2×1-reconstructed clean Si(001), reaction SiH3Cl(g) → SiH2Cl* + H* (dissociative adsorption) at neighbouring atoms of two dimers in one row (bare Si and bare Si), in-plane supercell area 2.36 nm²
functional: r²SCAN+rVV10
remark: the path was followed in a higher electronic state
zero-point energy correction to the reaction energy from the separated reactants to the product: 0.04 eV